mBEEF predicts that YV₂Ge₂ (I4/mmm, No. 139) has a N(E) within ~0.2 eV of E_F of 0.376 states/eV per atom.